[HSE06] CsKCdCl4 (space group P2_1/m): calculated E_g^dir = 5.27 eV, calculated band gap in the presence of spin-orbit coupling = 5.27 eV
[r2SCAN+U] CeU2O7 (space group C2/m): U 5f orbital occupancy per atom = 2.4, U 5f-band center vs. VBM (occupied states) = -2.01 eV, O 2p orbital occupancy per atom = 4.6, O 2p-band center vs. VBM (occupied states) = -3.42 eV
[r2SCAN] Zr11Pt4Zn9 (space group Cmmm): mean Bader basin volume V_Bader of Zr = 15.8 Å^3, mean Bader basin volume V_Bader of Pt = 24.3 Å^3, mean Bader basin volume V_Bader of Zn = 19.5 Å^3
[r2SCAN+rVV10] KLiThTe3 (space group Cmcm): m_e* along a = 0.40 mₑ, effective electron mass in the b direction = 0.89 mₑ, c-axis electron effective mass = 1.8 mₑ
[r2SCAN] V5Mo4Pd (space group P4/mmm): DOS at E_F = 0.75 per eV per atom
[r2SCAN] BaAgGa (space group P2_13) (remark: metallic, and in good metals electrons carry most of the heat): B/G ratio = 3.14, longitudinal sound velocity = 3.16 km s⁻¹, v_t = 1.50 km s⁻¹, average sound velocity = 1.68 km s⁻¹, Debye temperature (Θ_D) = 163 K, theoretical minimum κ_L = 0.36 W/mK
[r2SCAN+rVV10] C18H12F4I2N2 (space group P-1): I 5p orbital occupancy per atom = 4.8, I 5p-band center vs. VBM (occupied states) = -1.56 eV, F 2p orbital occupancy per atom = 5.2, F 2p-band center vs. VBM (occupied states) = -6.36 eV
[r2SCAN+rVV10] La3AsNS (space group P2_1/m): unscreened plasma frequency = 2.18 eV, Fermi-surface rms average of v_F = 3.70 ×10⁵ m/s, figure of merit ρ_0λ = 42.6 ×10⁻¹⁶ Ω m², lowest plasma frequency ω_p = 1.78 eV, maximum plasma energy ħω_p = 2.41 eV, ρ × λ (best axis) = 37.0 ×10⁻¹⁶ Ω m²
[HSE06] Sr3CoPtO6 (space group C2/c): size of the largest magnetic moment inside any cobalt atomic sphere = 2.63 μB
[r2SCAN] Ni4B3 (space group Pnma): unscreened plasma energy of the conduction electrons = 2.80 eV, minimum unscreened plasma energy over polarizations = 2.36 eV, localised surface plasmon Q factor (−ε_1/ε_2) for 633 nm light = 0.09, solar absorptance of an opaque sample = 42 %, luminous transmittance of a 10 nm thick film = 21 %, average interband dielectric loss factor ε″ over the 800–2500 nm band = 38
[r2SCAN] Ba2NiPd3Sb4 (space group P-4m2): calculated E_gap = 0.00 eV
[r2SCAN] Ho3Ni6Si2 (space group Im-3m): minimum Ni–Si interatomic distance = 2.38 Å, minimum Ho–Ni interatomic distance = 2.78 Å
[r2SCAN] Sr2Fe4CP3 (space group Amm2): Fe 3d orbital occupancy per atom = 6.8, occupied Fe 3d band center relative to the Fermi level = -2.84 eV, C 2p orbital occupancy per atom = 3.6, occupied C 2p band center relative to the Fermi level = -4.02 eV, P 3p orbital occupancy per atom = 4.2, occupied P 3p band center relative to the Fermi level = -4.15 eV
[r2SCAN+rVV10] Mg3(PO4)2·8H2O (space group C2/m): avg. Bader charge (Mg) = 1.77 e, avg. Bader charge (H) = 0.64 e, avg. Bader charge (P) = 3.87 e, avg. Bader charge (O) = -1.45 e
[r2SCAN+rVV10] Cs4TlCa3Br12 (space group Im-3m): spacing between the uppermost valence band and the next one of like spin = 1.20 eV
[r2SCAN] Pt3Ge2Si2 (space group C2/m): unscreened plasma frequency = 4.74 eV, Fermi-surface rms average of v_F = 7.66 ×10⁵ m/s, figure of merit ρ_0λ = 17.3 ×10⁻¹⁶ Ω m², lowest plasma frequency ω_p = 3.48 eV, maximum plasma energy ħω_p = 6.11 eV, ρ × λ (best axis) = 10.6 ×10⁻¹⁶ Ω m²
[r2SCAN] NbCrSi (space group Pnma): ΔH_f = -0.49 eV/atom
[r2SCAN with spin–orbit coupling] C10H18N2O8Zn (space group P2_1/c): spin splitting of the valence band = 0.00 meV, valence-band spin-splitting strength α_v = 0.00 eV Å, spin splitting of the conduction band = 0.00 meV, conduction-band spin-splitting constant α = 0.00 eV Å
[r2SCAN] TlRu2O8 (space group C2/m): μ_0M = 0.062 T, spin polarization at the Fermi level = 96 %
[r2SCAN+U] FePtO4 (space group Cmmm): minimum Fe–O interatomic distance = 1.96 Å, minimum Pt–O interatomic distance = 1.96 Å
[r2SCAN+U] MgMn2SnO6 (space group R3): modulus of elasticity in shear = 77.8 GPa, tensile modulus = 202 GPa, Poisson coefficient = 0.30, ρ = 5.35 g/cm^3, incompressibility K = 168 GPa, universal elastic anisotropy index = 0.17
[r2SCAN] Ti3NiPd2 (space group Cmmm): minimum Ti–Ni interatomic distance = 2.62 Å, minimum Ti–Pd interatomic distance = 2.69 Å
[r2SCAN] MgPtZn (space group P-6m2): volume-specific absorption cross-section σ_abs/V of a small sphere in H₂O (400–700 nm) = 19 μm²/μm³, volume-specific absorption cross-section σ_abs/V of a small sphere in H₂O (700–1350 nm) = 4.6 μm²/μm³
[r2SCAN+U+rVV10] KCuRhBr6 (space group C2): V_zz(K) = -1.30 ×10²¹ V/m², η_Q(K) = 0.04, magnitude of C_Q(K) = 1.90 MHz, highest-frequency K NQR line = 0.949 MHz, V_zz(Cu) = -15.7 ×10²¹ V/m², η_Q(Cu) = 0.02
[r2SCAN+rVV10] LiSrSb (space group Pnma): a-axis hole effective mass = 0.18 mₑ, hole effective mass along [001] = 0.55 mₑ, m_h* (∥ b) = 0.80 mₑ
[r2SCAN+rVV10] CrPSe2S2 (space group C2/m): modulus of elasticity in shear = 19.4 GPa, tensile modulus = 48.1 GPa, Poisson coefficient = 0.24, ρ = 3.85 g/cm^3, incompressibility K = 25.5 GPa, universal elastic anisotropy index = 3.6
[r2SCAN+rVV10] NaLaI4 (space group P2/m): calculated E_gap = 2.86 eV
[r2SCAN+rVV10] C8H11ClCuN2O3S (space group P-1): magnitude of C_Q(S) = 5.11 MHz, highest-frequency S NQR line = 2.68 MHz, V_zz(Cl) = 10.2 ×10²¹ V/m², η_Q(Cl) = 0.81, magnitude of C_Q(Cl) = 20.1 MHz, highest-frequency Cl NQR line = 11.1 MHz
[r2SCAN] LaPdSn2 (space group P2_1/m): CIE 1976 lightness = 76, color coordinate a* = 1, CIE b* = 2, CIELAB chroma C* = 2
[r2SCAN] Ir2ZrGe (space group Cmcm): modulus of elasticity in shear = 67.0 GPa, tensile modulus = 183 GPa, Poisson coefficient = 0.36, ρ = 14 g/cm^3, incompressibility K = 217 GPa, universal elastic anisotropy index = 3.2
[r2SCAN] Mn5Si (space group C2/m): mean Bader basin volume V_Bader of Mn = 12.0 Å^3, mean Bader basin volume V_Bader of Si = 15.2 Å^3
[r2SCAN] Ti6Fe5Ga (space group Immm): partial DOS of Ti 3d states at E_F per eV and Ti atom = 0.46, partial DOS of Fe 3d states at E_F per eV and Fe atom = 0.55, partial DOS of Ga 4s states at E_F per eV and Ga atom = 0.026, partial DOS of Ga 4p states at E_F per eV and Ga atom = 0.28